Calculated properties

DFT (r2SCAN) predicts that interstitial Ta in rhombohedral LaAlO3 [R-3c] (remark: the guest may have taken a host atom's site; this charge state isn't settled) has a tantalum Bader net charge at a total defect charge of +5 of 2.99 e and a tantalum Bader net charge at a total defect charge of +4 of 2.98 e.

TASK on r²SCAN geometries predicts that bulk AlAs (F-43m) in which 3.12% of the arsenic sites are occupied by selenium (impurity density 6.8×10²⁰ cm⁻³) (periodic array of neutral dopants, at the undoped r2SCAN lattice, no spin-orbit coupling) (remark: not checked against measurements) has an E(lowest split CBM level, doped) − E_CBM(undoped) of -0.173 eV, a spectral weight of the lowest CBM-derived level of 32 %, a change in energy on doping of the second-lowest level arising from the conduction band edge splitting of -0.037 eV and a spectral weight of the second-lowest CBM-derived level of 67 %.

r²SCAN+rVV10 gives a rearranged form of bare C54-TiSi₂(001), after adsorbing 15.3 N per nm² (1.57 nm² cell) (remark: a rebuilt layer, which a real surface needn't reach; from a provisional projection) a mean ICOHP of N–Ti pairs for added N bonded to 2 Si and 1 Ti of -4.01 eV, an ICOBI N–Ti bond order averaged over added N with 2 Si and 1 Ti neighbors of 0.73, a mean N–Si bond ICOHP for added N coordinated by 2 Si and 1 Ti atoms of -8.57 eV and an average N–Si bond order (ICOBI) for added N coordinated to 2 Si and 1 Ti of 0.84.

RPBE predicts that OH on a (2×2)-O overlayer at fcc hollows on Pt(111), θ_O = 1/4 ML (coverage 0.94 per nm², intact) (remark: not checked against measurements) has an adsorption energy E_ads (negative = exothermic) of -1.83 eV.

r²SCAN+rVV10 predicts that the band of the Si-O stretch of O bonded to Hf and Si (mixed with the Hf-O stretch of O bonded to Hf and Si; one mode per cell) at the reacting site after the step O-HfCl3* + H → O-HfCl2* + HCl (earlier: HfCl4 binds at O-H and loses Cl as HCl) on (101) surface of α-cristobalite SiO₂ with 4.9 Q³ silanols/nm² (1.6 nm² cell) (remark: the product may have lower forms) has a mean bond length ⟨r⟩ of the stretching bonds of 1.608 angstrom, a longitudinal interatomic force constant (Cartesian IFC) of the bond of 26.0 eV/Å² and a portion of the band attributable to the stated motion of 58 %.

HISS predicts that Au on Mg's site in MgO [Fm-3m] (net spin 1 μB at charge 0 and 0 μB at charge -1) (remark: this method missed its lab check) has a (0/−1) acceptor level above the valence band of 4.11 eV and a (0/−1) acceptor level below the conduction band of 3.70 eV.

r²SCAN+rVV10 gives S-site Sn (SnS) in ordered GeSe₀.₇₅S₀.₂₅ [P1̄, #2] (an ordered alloy) (remark: a lower state may be missing) a number of unpaired electrons in the -1 charge state of 1, a number of unpaired electrons in the -2 charge state of 0.0 and a local magnetic moment on the Sn atom in charge state -1, within its PAW sphere of 0.18 μB.

harmonic transition-state theory on r²SCAN+rVV10//rev-vdW-DF2 gives the reaction H2* + I* → HI* + H* on Al-terminated Al3Ta(110) precovered with 6.5 I per nm² (1.4 nm² cell) (remark: the same calculation in rev-vdW-DF2 missed its lab check on clean surfaces' barriers; the layer rearranges into a higher form than its reference, and a lower one may exist; an adsorbed state may be short-lived; the layer has a lower arrangement that the search missed; only an estimate, as no saddle converged) a base-10 logarithm of the per-site forward rate constant in s⁻¹ at 200 °C and unit coverages of -1.9, a base-10 logarithm of the per-site forward rate constant in s⁻¹ at 300 °C and unit coverages of 0.1 and a base-10 logarithm of the per-site forward rate constant in s⁻¹ at 400 °C and unit coverages of 1.5.